Within r2SCAN+rVV10 with the RPA's correction, a neutral S vacancy in 1T-ZrS2 [P-3m1] is found to have a V_S formation energy (RPA-corrected) of 3.64 eV.
A neutral vacant S site (VS) in Sc₂SiS [I4₁/amd] was studied in r2SCAN with the RPA's correction, where its V_S formation energy (RPA-corrected) equals 4.67 eV.